Computed values

Crystal; Case; Theory; Remark; Ground-state intrinsic atomic orbital charge q_IAO of O [e]
HfO2/SiO2 gate stack on Si(001); "O atom (bonded to 2 Si at 1.59 to 1.65 Å with an angle of 157°; 2.5 Å from the defect's centre; at the Si/SiO2 interface at the channel's upper face) at interstitial H (charge +1; 0.7 Å into the Si from the Si/SiO2 interface at the channel's upper face) in a stack"; HSE; one small model of the interface; -0.90
SiO2 film on the Si(001) substrate in model 3; "O atom (bonded to 2 Si at 1.61 to 1.66 Å with an angle of 133°; 5.2 Å from the defect's centre; 1.6 Å into the amorphous SiO2 from the interface) at a regular Si-Si bond with added F (charge -1; 0.4 Å into the Si from the interface) in a stack"; HSE; "one small model of the interface; the passivant doesn't stay bonded at the defect; the named bond stays whole, and another breaks"; -0.91